First-principles data

Formula  Symmetry  Theory  Enthalpy of formation [eV/atom]
F2 N1 Zr2  P-3m1  r2SCAN+rVV10  -2.7
Gd6PdGa3  C2/m  r²SCAN  -0.6